Simulation summary

At the r²SCAN+rVV10 level, a (111) slab of B2 VRu shows a surface energy of 3.14 J/m2. According to r²SCAN+rVV10, a (011) slab of TiAsTe [Immm] has a surface energy of 0.58 J/m2.